{"compound": "GaAs", "system": "temperature: 300, bands: hse06, carriers: electrons, doping: 18", "method": "r2SCAN's bands fitted to HSE06's (without spin-orbit coupling)", "band gap of the bands used, in HSE06 [eV]": 1.38}
{"compound": "UBiBaKO7", "space_group": "Imma", "system": "temperature: 900, bands: hse06, carriers: electrons, doping: 19", "method": "r2SCAN's bands fitted to HSE06's (without spin-orbit coupling)", "band gap of the bands used, in HSE06 [eV]": 2.67}
{"compound": "chalcopyrite In0.5Ga0.5P", "system": "temperature: 300, bands: hse06, carriers: holes, doping: 19", "method": "r2SCAN's bands fitted to HSE06's (without spin-orbit coupling)", "band gap of the bands used, in HSE06 [eV]": 2.04}
{"compound": "chalcopyrite In0.5Ga0.5As", "system": "temperature: 300, bands: hse06, carriers: holes, doping: 19", "method": "r2SCAN's bands fitted to HSE06's (without spin-orbit coupling)", "band gap of the bands used, in HSE06 [eV]": 0.87}